Simulation summary

1. La6FeIn2 (I4/mmm): DFT-r2SCAN La 5d PDOS per atom integrated over occupied states 2.2, occupied La 5d band centre relative to EF -1.34 eV, La 4f PDOS per atom integrated over occupied states 0.2, occupied La 4f band centre relative to EF -1.16 eV, Fe 3d PDOS per atom integrated over occupied states 6.9, occupied Fe 3d band centre relative to EF -1.92 eV
2. Tl2PbHfCl8 (P2/m): r2SCAN+rVV10 Hf 5d PDOS per atom integrated over occupied states 2.4, Cl 3p PDOS per atom integrated over occupied states 5.4, centre of gravity of the occupied Cl 3p states with respect to the top of the valence band -2.36 eV
3. Sc2CuSi2 (No. 12): DFT-r2SCAN Sc 3d PDOS per atom integrated over occupied states 2.0, occupied Sc 3d band centre relative to EF -2.00 eV, Cu 3d PDOS per atom integrated over occupied states 9.7, occupied Cu 3d band centre relative to EF -4.03 eV, Si 3p PDOS per atom integrated over occupied states 3.3, occupied Si 3p band centre relative to EF -3.30 eV
4. BaMg2PdGa (No. 123): DFT-r2SCAN Ba 5p PDOS per atom integrated over occupied states 6.0, occupied Ba 5p band centre relative to EF -14.13 eV, Pd 4d PDOS per atom integrated over occupied states 9.5, occupied Pd 4d band centre relative to EF -3.84 eV, Ga 4s PDOS per atom integrated over occupied states 1.5, occupied Ga 4s band centre relative to EF -6.19 eV
5. Ca2AuO2Cl (R-3m): DFT-r2SCAN Au 5d PDOS per atom integrated over occupied states 9.4, centre of gravity of the occupied Au 5d states with respect to the top of the valence band -2.09 eV, O 2p PDOS per atom integrated over occupied states 5.3, centre of gravity of the occupied O 2p states with respect to the top of the valence band -2.19 eV, Cl 3p PDOS per atom integrated over occupied states 5.8, centre of gravity of the occupied Cl 3p states with respect to the top of the valence band -3.37 eV
6. Na3Mn2SbO6 (No. 12): r2SCAN+U Mn 3d PDOS per atom integrated over occupied states 5.2, centre of gravity of the occupied Mn 3d states with respect to the top of the valence band -2.47 eV, Sb 5s PDOS per atom integrated over occupied states 0.7, centre of gravity of the occupied Sb 5s states with respect to the top of the valence band -8.73 eV, Sb 5p PDOS per atom integrated over occupied states 1.1, centre of gravity of the occupied Sb 5p states with respect to the top of the valence band -5.65 eV
7. CdZnTeSe (No. 156): r2SCAN+rVV10 Cd 4d PDOS per atom integrated over occupied states 10, centre of gravity of the occupied Cd 4d states with respect to the top of the valence band -8.65 eV, Zn 3d PDOS per atom integrated over occupied states 10, centre of gravity of the occupied Zn 3d states with respect to the top of the valence band -7.29 eV, Te 5s PDOS per atom integrated over occupied states 1.9, centre of gravity of the occupied Te 5s states with respect to the top of the valence band -11.18 eV
8. Lu3TaO7 (No. 20): DFT-r2SCAN Lu 5d PDOS per atom integrated over occupied states 1.2, centre of gravity of the occupied Lu 5d states with respect to the top of the valence band -2.91 eV, Lu 4f PDOS per atom integrated over occupied states 14, centre of gravity of the occupied Lu 4f states with respect to the top of the valence band -2.05 eV, Ta 5d PDOS per atom integrated over occupied states 2.3, centre of gravity of the occupied Ta 5d states with respect to the top of the valence band -4.48 eV
9. Sc3TiZn4 (No. 123): DFT-r2SCAN Sc 3d PDOS per atom integrated over occupied states 2.2, occupied Sc 3d band centre relative to EF -1.59 eV, Ti 3d PDOS per atom integrated over occupied states 3.2, occupied Ti 3d band centre relative to EF -1.33 eV, Zn 3d PDOS per atom integrated over occupied states 9.9, occupied Zn 3d band centre relative to EF -7.26 eV
10. MnRh (Pm-3m): DFT-r2SCAN Mn 3d PDOS per atom integrated over occupied states 5.5, occupied Mn 3d band centre relative to EF -2.84 eV, Rh 4d PDOS per atom integrated over occupied states 8.5, occupied Rh 4d band centre relative to EF -2.61 eV
11. Y4PdSn3 (No. 25): DFT-r2SCAN Sn 5p PDOS per atom integrated over occupied states 3.0, occupied Sn 5p band centre relative to EF -2.33 eV
12. BaInSi (No. 194): DFT-r2SCAN Si 3p PDOS per atom integrated over occupied states 3.3, occupied Si 3p band centre relative to EF -2.49 eV
13. Ni4PdAl5 (No. 123): DFT-r2SCAN Ni 3d PDOS per atom integrated over occupied states 9.0, occupied Ni 3d band centre relative to EF -2.39 eV, Pd 4d PDOS per atom integrated over occupied states 9.4, occupied Pd 4d band centre relative to EF -4.16 eV, Al 3p PDOS per atom integrated over occupied states 2.4, occupied Al 3p band centre relative to EF -4.54 eV
14. Mn4(PO4)3 (No. 9): r2SCAN+U Mn 3d PDOS per atom integrated over occupied states 5.1, centre of gravity of the occupied Mn 3d states with respect to the top of the valence band -3.05 eV, P 3p PDOS per atom integrated over occupied states 1.0, centre of gravity of the occupied P 3p states with respect to the top of the valence band -6.56 eV, O 2p PDOS per atom integrated over occupied states 5.1, centre of gravity of the occupied O 2p states with respect to the top of the valence band -4.36 eV
15. Ti4W2Ge5 (No. 72): DFT-r2SCAN Ti 3d PDOS per atom integrated over occupied states 3.0, occupied Ti 3d band centre relative to EF -2.01 eV, W 5d PDOS per atom integrated over occupied states 5.2, occupied W 5d band centre relative to EF -3.30 eV, Ge 4s PDOS per atom integrated over occupied states 1.3, occupied Ge 4s band centre relative to EF -9.62 eV
16. Sn5S2I6 (No. 12): r2SCAN+rVV10 Sn 5s PDOS per atom integrated over occupied states 1.9, centre of gravity of the occupied Sn 5s states with respect to the top of the valence band -5.55 eV, Sn 5p PDOS per atom integrated over occupied states 1.7, S 3p PDOS per atom integrated over occupied states 4.6, centre of gravity of the occupied S 3p states with respect to the top of the valence band -3.10 eV, I 5p PDOS per atom integrated over occupied states 5.2
17. Ti4V3Cr5 (No. 38): DFT-r2SCAN Ti 3d PDOS per atom integrated over occupied states 2.8, occupied Ti 3d band centre relative to EF -1.10 eV, V 3d PDOS per atom integrated over occupied states 4.0, occupied V 3d band centre relative to EF -1.33 eV, Cr 3d PDOS per atom integrated over occupied states 5.3, occupied Cr 3d band centre relative to EF -1.53 eV
18. BaGa2SiO6 (No. 15): DFT-r2SCAN Ba 5p PDOS per atom integrated over occupied states 5.9, centre of gravity of the occupied Ba 5p states with respect to the top of the valence band -9.91 eV, Ga 4s PDOS per atom integrated over occupied states 0.5, centre of gravity of the occupied Ga 4s states with respect to the top of the valence band -5.72 eV, Ga 4p PDOS per atom integrated over occupied states 0.8, centre of gravity of the occupied Ga 4p states with respect to the top of the valence band -3.23 eV
19. Na2PdH4 (No. 139): DFT-r2SCAN Pd 4d PDOS per atom integrated over occupied states 9.3, centre of gravity of the occupied Pd 4d states with respect to the top of the valence band -1.51 eV, H 1s PDOS per atom integrated over occupied states 1.3, centre of gravity of the occupied H 1s states with respect to the top of the valence band -2.19 eV
20. LaRhGeF (No. 129): DFT-r2SCAN Ge 4s PDOS per atom integrated over occupied states 1.4, occupied Ge 4s band centre relative to EF -9.24 eV, Ge 4p PDOS per atom integrated over occupied states 2.8, occupied Ge 4p band centre relative to EF -3.21 eV, F 2p PDOS per atom integrated over occupied states 5.5, occupied F 2p band centre relative to EF -7.66 eV
21. Hf3Ni12Sn (No. 123): DFT-r2SCAN Hf 5d PDOS per atom integrated over occupied states 3.3, occupied Hf 5d band centre relative to EF -3.45 eV, Ni 3d PDOS per atom integrated over occupied states 8.9, occupied Ni 3d band centre relative to EF -2.19 eV, Sn 5s PDOS per atom integrated over occupied states 1.5, occupied Sn 5s band centre relative to EF -8.81 eV
22. calcium gallate (CaGa2O4) (No. 40): DFT-r2SCAN Ga 4s PDOS per atom integrated over occupied states 0.5, centre of gravity of the occupied Ga 4s states with respect to the top of the valence band -5.31 eV, Ga 4p PDOS per atom integrated over occupied states 0.8, centre of gravity of the occupied Ga 4p states with respect to the top of the valence band -3.08 eV, O 2p PDOS per atom integrated over occupied states 5.1, centre of gravity of the occupied O 2p states with respect to the top of the valence band -2.01 eV
23. SnGe3Te4 (R3m): r2SCAN+rVV10 Sn 5s PDOS per atom integrated over occupied states 1.8, centre of gravity of the occupied Sn 5s states with respect to the top of the valence band -6.66 eV, Sn 5p PDOS per atom integrated over occupied states 2.1, Ge 4s PDOS per atom integrated over occupied states 1.9, centre of gravity of the occupied Ge 4s states with respect to the top of the valence band -7.97 eV, Ge 4p PDOS per atom integrated over occupied states 2.2
24. TlBi(SeO4)2 (No. 148): DFT-r2SCAN Bi 6p PDOS per atom integrated over occupied states 1.1, centre of gravity of the occupied Bi 6p states with respect to the top of the valence band -4.60 eV, Se 4p PDOS per atom integrated over occupied states 1.4, centre of gravity of the occupied Se 4p states with respect to the top of the valence band -5.67 eV, O 2p PDOS per atom integrated over occupied states 4.9, centre of gravity of the occupied O 2p states with respect to the top of the valence band -2.65 eV